Calculated properties

We ran DFT-PBEsol on substitutional La on the Ca site (LaCa) (next to 8 Ag) in tetragonal Ca3Ag2Ga in P4/mmm, no. 123 (La doping level: 3.7%) and found that its density of states within about 0.4 eV of the Fermi level is 0.631 states/eV per atom.